DFT results

rev-vdW-DF2 predicts that solid Cd(tmeda)(C8H4F3O2S)2 (C8H4F3O2S has SMILES O=C(C=C([O-])C(F)(F)F)c1cccs1) (molecular solid, space group: P21/c, formula units per primitive cell: 4) has a density of 1.704 g/cm3 and a cell edge length parallel to the unique axis of 8.103 Å.
PBEsol predicts that randomly placed Ni atoms on Ru sites in Ru in P63/mmc (3.1 per 100 lattice sites) has a ρ of 12.6 g/cm3 and a relative volume difference from the pristine crystal with the same number of sites (uncertain by 0.5 percentage points or more) of -0.7 %.
r2SCAN+rVV10 predicts that wurtzite GaN co-doped with Be (16.7% of cation sites) and Ge (16.7% of cation sites) (no applied stress, one SQS realization with cell contents Ga₃₂Be₈Ge₈N₄₈) has a mass density of 5.784 g/cm3, an ω_eff,⊥ of the polar phonons (⊥ c) of 559 cm-1 and an effective polar phonon frequency along c of 542 cm-1.
PBEsol gives amorphous Ru72Si18O10 (melt-quenched) (remark: its elements have begun to separate, so it may depend on the cell's size; a learned potential made the glass) a mass density of 9.99 g/cm3.
PBEsol predicts that amorphous Ti₆₀Si₁₅O₂₅ (a-Ti₆₀Si₁₅O₂₅) (formed by rapid cooling of the melt) (remark: a learned potential made the glass) has a mass density of 4.60 g/cm3.
PBEsol gives amorphous Ir₂₄Ta₃₆N₄₀ (a-Ir₂₄Ta₃₆N₄₀) (formed by rapid cooling of the melt) (remark: its elements have begun to separate, so it may depend on the cell's size; a learned potential made the glass) a mass density of 14.3 g/cm3.
r2SCAN+rVV10 gives Gd,F-codoped polar orthorhombic Hf₀.₅Zr₀.₅O₂ (Pca2₁) with Gd on 12.5% of cation sites and F on 6.25% of anion sites (no applied stress, one SQS realization with cell contents Hf₁₄Zr₁₄Gd₄O₆₀F₄) a mass density of 8.176 g/cm3 and an effective phonon frequency of the polar modes of 298 cm-1.
PBEsol predicts that randomly placed Mg atoms on Al sites in RhAl in Pm-3m (6.1 per 100 lattice sites, or 12% of the Al sites) has a ρ of 8.11 g/cm3 and a relative volume difference from the pristine crystal with the same number of sites (uncertain by 0.5 percentage points or more) of 1.1 %.
rev-vdW-DF2 predicts that solid Er(C11H24N3)(C5H5)2 (C11H24N3 has SMILES CC(C)[N-]C(=NC(C)(C)C)NC(C)C) (molecular crystal, space group Pbca, 8 formula units per primitive cell) has a density of 1.574 g/cm3, a shortest lattice parameter of 10.858 Å, a second-shortest cell length of 14.860 Å and a largest unit cell dimension of 25.928 Å.
r2SCAN+rVV10 predicts that wurtzite GaN co-doped with Li (8.33% of cation sites) and Zr (16.7% of cation sites) (no applied stress, one SQS realization with cell contents Ga₃₆Zr₈Li₄N₄₈) has a mass density of 5.700 g/cm3, an ω_eff,⊥ of the polar phonons (⊥ c) of 522 cm-1 and an effective polar phonon frequency along c of 459 cm-1.
rev-vdW-DF2 predicts that solid Y(C13H28N3)(C5H5)2 (C13H28N3 has SMILES CC(C)N=C([N-]C(C)C)N(C(C)C)C(C)C) (molecular solid, space group: P21/c, formula units per primitive cell: 4) has a density of 1.313 g/cm3 and a cell edge length parallel to the unique axis of 29.647 Å.